Computed values

We ran LAK ΔSCF on r2SCAN geometries on an O atom (neighbours Ga at 1.91 Å (which has 4 O), In at 2.05 Å (5 O), In at 2.14 Å (5 O); 2.52 Å from the defect) at an O vacancy holding one H (charge -1; as H on metal; the missing O was bonded to 2 In, 1 Ga and 1 Zn; nearest metals Ga at 1.9 Å, Zn at 2.1 Å, In at 2.2 Å, In at 2.4 Å and In at 3.6 Å) in amorphous mixed oxide of indium, gallium and zinc in the atomic proportions 3:2:1 (remark: not checked against measurements; a learned potential made the glass; it may ionize in a larger cell; metals trap two of the electrons, and in HSE06 such forms are almost never as stable as charge +1; without the cell's charged background, about 0.2 eV higher per unit of positive charge) and found that its EB(O 1s) − ⟨EB(O 1s, defect-free film)⟩ is -0.78 eV.